1. an O vacancy with 2 N in place of 2 O beside it near the interface of amorphous HfO2 on amorphous In2O3, 0.6 Å into the amorphous In2O3 from interface 1: HSE06 (remark: one site in one model; one charge is only metastable; the glass itself may hold the carrier; the defect moves or rebonds away from this site; includes a wider rearrangement of the stack; an unsure charge correction; this method missed its lab check) transition level above valence band of amorphous In2O3 (+3/+2) 2.36 eV